Calculated properties

When an iron–oxygen defect pair (Fe_Ga–O_N) in wurtzite gallium mononitride in P63mc (charge +1, spin 5/2, about Cs symmetry, nucleus: Fe with 3 N at 1.94 Å and 1 O at 2.03 Å, part of the defect and with the most spin) is calculated with DFT-HSE06 (remark: transition-metal guests' couplings missed their lab check; the orbital term is left out, and may be large), the ⁵⁷Fe Fermi contact coupling is -13.9 MHz and the anisotropic ⁵⁷Fe hyperfine coupling constant b (A∥ = a + 2b) is -0.09 MHz.